Simulation summary

RPBE on r2SCAN geometries run on tetragonal TiAl₃ (titanium trialuminide) (I4/mmm), substitutional Mn impurity at the Ti site (MnTi) (remark: not checked against measurements) finished: solution energy of Mn relative to bulk Mn and bulk Ti = 0.98 eV
RPBE on r2SCAN geometries run on an extra Pd atom in amorphous Ta50Si20N30, relaxed from the largest voids, mean over sites (remark: not checked against measurements; a learned potential made the glass; the glass settled further at some sites) finished: solution energy with bulk palladium as the reference state = -0.18 eV
r2SCAN+rVV10 on r2SCAN geometries run on single interstitial Ru atom in a-LaAlO₃, net charge 0, mean of per-cell minimum-energy sites (remark: not checked against measurements; a learned potential made the glass) finished: solution energy with bulk ruthenium as the reference state = 3.41 eV, solution energy relative to a free Ru atom = -3.26 eV
PBEsol on r2SCAN geometries run on Ru_i in Si-rich a-SiN:H with 13 at.% H, q = +1, midgap Fermi level, mean over the most stable site in each supercell (remark: not checked against measurements; the glass is a bond-switching model) finished: solution energy with bulk ruthenium as the reference state = 1.34 eV, solution energy relative to a free Ru atom = -6.43 eV
PBEsol on r2SCAN geometries run on cubic NiAl (nickel monoaluminide) (Pm3̄m), substitutional Zr impurity at the Ni site (ZrNi), rich limits from the elemental reference phases or the onset of spontaneous vacancy formation, neglecting secondary compound phases (remark: not checked against measurements) finished: heat of solution of bulk zirconium at the Ni-rich limit = 2.92 eV, heat of solution of bulk zirconium at the Al-rich limit = 1.80 eV
r2SCAN on r2SCAN+rVV10 geometries run on a-Ta₃N₅, one H2O molecule, at the minimum-energy site of one simulation cell, centre 2.25 Å from the closest atom of the guest-free glass, closest contact H···N = 1.71 Å (remark: not checked against measurements; a learned potential made the glass; for the intact gas, which may also react with the glass) finished: solution energy (relative to the free gas, negative if bound) = -0.19 eV
r2SCAN+rVV10 on rescaled r2SCAN geometries run on TiSi (Pnma), interstitial C, most stable site, C taken from diamond (remark: not checked against measurements) finished: heat of solution without zero-point correction = 1.66 eV
RPBE on rescaled r2SCAN geometries run on cubic TiN (titanium nitride) (Fm3̄m), O bound to the Ti vacancy, O coordinated by 3 Ti and 4 N, vacancy formation energy included, O referenced to O₂ gas and removed Ti to elemental Ti (remark: not checked against measurements) finished: heat of solution without zero-point correction = 4.39 eV, solution energy with zero-point vibrational energy (ZPVE) evaluated at the r2SCAN level = 4.45 eV
r2SCAN on r2SCAN+rVV10 geometries run on a-HfSiO₄, one Ne atom, at the minimum-energy site of one simulation cell, centre 3.21 Å from the closest atom of the guest-free glass, closest contact Ne···O = 3.21 Å (remark: not checked against measurements; a learned potential made the glass) finished: solution energy (relative to the free gas, negative if bound) = -0.07 eV
RPBE on rescaled r2SCAN geometries run on orthorhombic Ni₂Si (dinickel silicide) (Pnma), interstitial O atom (Oᵢ), lowest-energy site, O coordinated by 2 Si and 4 Ni, O from H₂O with H₂ as by-product (remark: not checked against measurements) finished: heat of solution without zero-point correction = 2.81 eV, solution energy with zero-point vibrational energy (ZPVE) evaluated at the r2SCAN level = 2.59 eV
r2SCAN on r2SCAN+rVV10 geometries run on amorphous GeS2, one Ar atom, at one cell's lowest site, centred 3.35 Å from the nearest atom of the undisturbed glass, closest contact Ar to S 3.40 Å (remark: not checked against measurements; a learned potential made the glass) finished: solution energy (relative to the free gas, negative if bound) = 0.00 eV
PBEsol on r2SCAN geometries run on single interstitial Al atom in a-Ru₅₀Zr₅₀, starting positions at the largest voids, after relaxation, mean over sites (remark: not checked against measurements; a learned potential made the glass) finished: solution energy with bulk aluminum as the reference state = -0.78 eV, saddle-point solution energy of the lowest-barrier hop vs. bulk Al = 0.33 eV
optB86b-vdW on r2SCAN geometries run on hexagonal Zr (zirconium) (P6₃/mmc), interstitial Co atom (Coᵢ) (remark: not checked against measurements) finished: impurity formation energy of Co with μ_Co = E_bulk(Co) = 0.59 eV
RPBE on r2SCAN geometries run on TaC (Fm-3m), Pt on Ta's site, rich limits set by the pure elements or spontaneous vacancies, ignoring other compounds (remark: not checked against measurements) finished: heat of solution of bulk platinum at the Ta-rich limit = 4.33 eV, heat of solution of bulk platinum at the C-rich limit = 3.91 eV
DD-PBE0 on r2SCAN geometries run on excess Ru atom in a SiC:H dielectric with 42% H, net charge 0, mean of per-cell minimum-energy sites (remark: not checked against measurements; the glass is a bond-switching model) finished: solution energy relative to a free Ru atom = -4.55 eV
DFT (r2SCAN) run on hexagonal Ti₅Si₃ (pentatitanium trisilicide) (P6₃/mcm), substitutional Cu impurity at the Ti site (CuTi), most favorable crystallographically distinct site (remark: not checked against measurements) finished: solution energy of Cu relative to bulk Cu and bulk Ti = 1.75 eV
DFT (r2SCAN) run on trigonal intermetallic Ni₂Al₃ (P3̄m1), C bound to the Al vacancy, symmetry-distinct Al site of lowest energy, 4 C–Ni and 1 C–Al contacts, vacancy creation included, C via conversion of CH₄ to H₂, elemental Al reservoir (remark: not checked against measurements) finished: heat of solution without zero-point correction = 5.84 eV, solution energy E_sol including zero-point energy = 5.23 eV
PBE0-D3(BJ) on r2SCAN+rVV10 geometries run on hydrogenated amorphous silicon carbonitride (SiCN:H) with 39% H (modelled as Si36N22C28H54), one Ne atom, at one cell's lowest site, centred 2.72 Å from the nearest atom of the undisturbed glass, closest contact Ne to H 2.73 Å (remark: not checked against measurements; the glass is a bond-switching model) finished: solution energy (relative to the free gas, negative if bound) = -0.07 eV
rev-vdW-DF2 on r2SCAN+rVV10 geometries run on amorphous SiOCN with 11 at.% H (Si₄₀O₄₀N₁₈C₁₀H₁₄ model), one He atom, at the minimum-energy site of one simulation cell, centre 2.88 Å from the closest atom of the guest-free glass, closest contact He···H = 2.87 Å (remark: not checked against measurements; the glass is a bond-switching model) finished: solution energy (relative to the free gas, negative if bound) = -0.06 eV
RPBE on r2SCAN geometries run on hexagonal TaN (tantalum nitride) (P6̄m2), substitutional Ni impurity at the Ta site (NiTa), rich limits from the elemental reference phases or the onset of spontaneous vacancy formation, neglecting secondary compound phases (remark: not checked against measurements) finished: heat of solution of bulk nickel at the Ta-rich limit = 3.16 eV, heat of solution of bulk nickel at the N-rich limit = 1.27 eV
rev-vdW-DF2 on r2SCAN+rVV10 geometries run on a-SiO₂, one triplet O2 molecule, lowest-energy solute site in one amorphous cell, centred 3.25 Å from the nearest atom of the solute-free host, minimum solute–host separation r(O–O) = 3.23 Å (remark: not checked against measurements; a learned potential made the glass; the search can miss sites where the gas takes an electron or reacts) finished: solution energy (relative to the free gas, negative if bound) = -0.28 eV
PBEsol on r2SCAN geometries run on extra Li atom in porous organosilicate glass (SiCOH) with two methyl groups to three Si, net charge 0, mean of per-cell minimum-energy sites (remark: not checked against measurements; the glass is a bond-switching model) finished: solution energy with bulk lithium as the reference state = 1.03 eV, solution energy relative to a free Li atom = -0.65 eV
PBEsol on r2SCAN geometries run on orthorhombic NiSi (nickel monosilicide) (Pnma), substitutional Co impurity at the Si site (CoSi) (remark: not checked against measurements) finished: solution energy of Co relative to bulk Co and bulk Si = 2.10 eV
r2SCAN+rVV10 on rescaled r2SCAN geometries run on Rh (Fm-3m), P trapped at a vacancy, P next to 12 Rh, including the vacancy's formation, P taken from PH3 with release of H2 (remark: not checked against measurements) finished: heat of solution without zero-point correction = -0.49 eV
PBEsol on r2SCAN geometries run on cubic CoSi₂ (cobalt disilicide) (Fm3̄m), substitutional W impurity at the Si site (WSi) (remark: not checked against measurements) finished: solution energy of W relative to bulk W and bulk Si = 1.15 eV
optB86b-vdW on r2SCAN geometries run on cubic Nb (niobium) (Im3̄m), interstitial Co atom (Coᵢ) (remark: not checked against measurements) finished: impurity formation energy of Co with μ_Co = E_bulk(Co) = 2.03 eV
DFT (r2SCAN) run on cubic RuAl (ruthenium aluminide) (Pm3̄m), C bound to the Al vacancy, C coordination: 4 Ru + 1 Al, vacancy E_f included, C ref.: CH₄ with H₂ evolved, Al ref.: pure element (remark: not checked against measurements) finished: heat of solution without zero-point correction = 5.31 eV, solution energy E_sol including zero-point energy = 4.74 eV
PBEsol on r2SCAN geometries run on orthorhombic MoN (molybdenum mononitride) (Pnma), substitutional Ru impurity at the N site (RuN), rich limits from the elemental reference phases or the onset of spontaneous vacancy formation, neglecting secondary compound phases (remark: not checked against measurements; the perfect host can distort, which makes this less sure) finished: heat of solution of bulk ruthenium at the Mo-rich limit = 5.96 eV, heat of solution of bulk ruthenium at the N-rich limit = 7.03 eV
DD-PBE0 on r2SCAN geometries run on an extra Zn atom in amorphous InGaZnO4, charge +2, Fermi level at mid-gap, mean over cells' lowest sites (remark: not checked against measurements; a learned potential made the glass) finished: solution energy relative to a free Zn atom = -4.30 eV
r2SCAN on r2SCAN+rVV10 geometries run on hydrogenated amorphous silicon nitride (SiN:H) with 20% H (modelled as Si44N62H26), one H2O molecule, at one cell's lowest site, centred 2.05 Å from the nearest atom of the undisturbed glass, closest contact H to N 1.86 Å (remark: not checked against measurements; the glass is a bond-switching model; for the intact gas, which may also react with the glass) finished: solution energy (relative to the free gas, negative if bound) = -0.58 eV
PBEsol on rescaled RPBE geometries run on Fe (Im-3m), N trapped at a vacancy, ferromagnetic, N next to 5 Fe, including the vacancy's formation, N taken from NH3 with release of H2 (remark: not checked against measurements) finished: heat of solution without zero-point correction = 2.45 eV, dissolution energy with RPBE zero-point correction = 2.04 eV
RPBE on r2SCAN geometries run on hexagonal VN (vanadium nitride) (P6̄m2), substitutional Co impurity at the vanadium site (Co_V) (remark: not checked against measurements) finished: solution energy of Co relative to bulk Co and bulk V = 3.30 eV